Computed values

## Mo(110) surface with a 1/2 ML (2×1) oxygen overlayer in threefold sites, Cl atom (bonded to 3 Mo of the surface) of adsorbed atomic Cl, adsorption density 0.89 nm⁻²
r2SCAN+rVV10 results
shortest Cl–Mo bond length to the surface: 2.47 Å
d_max(Cl–Mo_surf): 2.65 Å
height h above the top non-H atom of the adsorbate-free slab: 0.8 Å

## α-Al2O3 (R-3c), substitutional lanthanum impurity at the aluminum site, dopant-favourable growth limit, (Δμ_La, Δμ_Al) = (-1.62, -0.1) eV with respect to the elements
r2SCAN with HSE06 band edges results
remark: not converged with the cell's size; not checked against measurements
charge-state 0 formation energy (EF at the VB maximum): 4.97 eV
energy of defect formation with the Fermi level at the gap centre: 4.97 eV

## 4H-CSi, substitutional oxygen impurity at the carbon site, most stable configuration of each charge state
HSE results
remark: not checked against measurements
variation in defect formation energy with Fermi level at the top of the valence band, charge state +2, isotropic volume change of -1.5%: -33 meV
variation in defect formation energy with Fermi level at the top of the valence band, charge state +2, isotropic volume change of +1.5%: 31 meV
E_form(ε_biax = -2%) − E_form(ε_biax = 0), (001) plane, q = +2, EF = EV: 72 meV
E_form(ε_biax = +2%) − E_form(ε_biax = 0), (001) plane, q = +2, EF = EV: 212 meV
ΔE_form (-1% strain, uniaxial stress ∥ [100], q = +2, EF at VBM, most stable orientation): 120 meV
ΔE_form (+1% strain, uniaxial stress ∥ [100], q = +2, EF at VBM, most stable orientation): 80 meV

## Al-doped ZnO (P63mc, 2.08% of Zn sites substituted, 8.8×10²⁰ cm⁻³), periodic charge-neutral doping, pristine r2SCAN lattice constants, SOC not included
HSE06 on r2SCAN geometries results
remark: not checked against measurements
electron–dopant scattering potential (rms matrix element × cell volume) for states 0.60 Å⁻¹ apart and 1.05 eV from the band edge: 19 eV Å³

## H-transfer step from adsorbed CH2CH2CHC to the Ir(211) surface, CH2CH2CHC* → CHCH2CHC* + H*
harmonic transition-state theory on optB88-vdW//rev-vdW-DF2 results
remark: the same calculation in rev-vdW-DF2 missed its lab check on barriers
lg(k_fwd/s⁻¹) at 200 °C: 9.5
lg(k_fwd/s⁻¹) at 300 °C: 10.1
lg(k_fwd/s⁻¹) at 400 °C: 10.5
log₁₀(k_−1/s⁻¹), reverse step, per site with θ = 1 for each reacting adsorbate, T = 300 °C: 6.8

## a-HfO2 slab with 6.7 surface OH per nm², reaction C3H7Cl2OSi* + H* → C3H8Cl2OSi at a full inhibitor layer of trichloro(propyl)silane (bound by Si(nPr)Cl3 + H* → SiC3H7Cl2* + HCl; 2.5 per nm²), 1.19 nm² supercell
HSE06-D3(BJ)//r2SCAN+rVV10 results
remark: r2SCAN+rVV10 missed its lab check on layers' densities and losses; one patch of a glass that a learned potential made
activation energy Ea: 1.14 eV
heat of reaction at the DFT energy level (ΔE), to adsorbed products: 1.09 eV
reaction energy to the separated products: 2.68 eV
by-product desorption energy: 1.59 eV

## gas-phase reaction Nb(vinyl)F4 → NbF4 + vinyl
ωB97M-V//PBE0-D3(BJ) results
remark: not checked against measurements
DH_298 (bond dissociation enthalpy): 261.1 kJ mol⁻¹
Gibbs free energy of reaction at 298 K and 1 bar: 208 kJ mol⁻¹
Gibbs free energy of reaction at 500 K and 1 bar: 171 kJ mol⁻¹
Gibbs free energy of reaction at 700 K and 1 bar: 135 kJ mol⁻¹

## Si(110), with one H on each top Si atom, reaction Si-H* + SnCl4 → Si-Cl* + SnHCl3, 1.25 nm² cell
HSE06-D3(BJ)//r2SCAN+rVV10 with a CCSD(T) cluster correction results
remark: not checked against measurements
reaction energy to the adsorbed products, relative to the separated reactants: -0.58 eV
reaction energy to the fully separated products, referenced to the separated reactants: -0.21 eV
by-product desorption energy: 0.37 eV